Computed values

Within optB88-vdW, an As-for-P substitution in rhombohedral Y8ZnP3Te4 [R-3m] (sublattice concentration 1/6) is found to have an average DOS within approximately ±0.4 eV of the Fermi level of 0.444 states/eV per atom.
A neutral Mn vacancy (site 1 of 2) in NbMn2 [P63/mmc] (36-atom cell, Nb-rich) was studied in PET-OMat-S (machine-learned potential), where its energy of formation equals 2.09 eV.
Within DFT-PBEsol, rhombohedral LaAg2Zn [R-3m] is found to have an average volume per atom of 21.8 Å³ per atom.
Within DFT-PBEsol, neutral interstitial O in monoclinic Si8CGe7 [Cm] (32-atom cell, chemical potentials of the pure elements) is found to have an energy of formation of -0.60 eV.
A Zn-for-Al substitution in rhombohedral Zr2VAl3 [R-3m] (sublattice concentration 1/12) was studied in DFT-PBEsol, where its average DOS within approximately ±0.4 eV of the Fermi level equals 0.888 states/eV per atom.
Within rev-vdW-DF2, a substitutional Ga dopant in alpha-titanium [P63/mmc] (sublattice concentration 1/36) is found to have an average DOS within approximately ±0.4 eV of the Fermi level of 1.299 states/eV per atom.
tetragonal plutonium ditelluride [P4/nmm] was studied in DFT (LDA), where its average volume per atom equals 26.9 Å³ per atom.
hexagonal Au9Ga2Bi [P6/mmm] was studied in r2SCAN+D3(BJ)-ATM, where its average DOS within approximately ±0.4 eV of the Fermi level equals 0.280 states/eV per atom.
monoclinic magnesium sesquicarbide [C2/m] was studied in DFT-PBEsol, where its average volume per atom equals 10.8 Å³ per atom.
Within DFT (LDA), the trigonal ScBN2(11-20) surface [P3m1] (d_slab = 9.1 Å) is found to have an ionisation energy of 2.95 eV.
orthorhombic LiUFe4P4 [Cmmm] was studied in TM (remark: doubtful: the cells may be in different spin or electronic states, so their differences needn't come from the stated change), where its average DOS within approximately ±0.4 eV of the Fermi level equals 0.745 states/eV per atom.
Within HSE06@PBE, the (11-20) surface of rhombohedral KO3I [R3m] (12.3 Å film) is found to have a theoretical energy gap of 4.22 eV. In the lab, bulk KO3I (P1) shows an optical gap of 4.02 eV (single crystal, 298 K, optical absorption edge).
Within DFT-PBEsol, TaVPt4Ni2 [C222] is found to have an average volume per atom of 13.8 Å³ per atom.
Within DFT-PBEsol, a Co-for-Cu substitution (7-fold site) in hexagonal SrHfCu4Al2 [P-6m2] (sublattice concentration 1/16) is found to have an average DOS within approximately ±0.4 eV of the Fermi level of 0.533 states/eV per atom.
the orthorhombic sodium copper trifluoride(001) surface [Pnma] (d_slab = 5.4 Å) was studied in r2SCAN+D4, where its largest on-site spin moment equals 0.771 Bohr magnetons.
Within rev-vdW-DF2, an Au-for-Nb substitution in hexagonal Nb3Te4 [P63/m] (sublattice concentration 1/12) (remark: doubtful: it includes the strain energy of another functional's geometry) is found to have a substitution energy of 1.61 eV.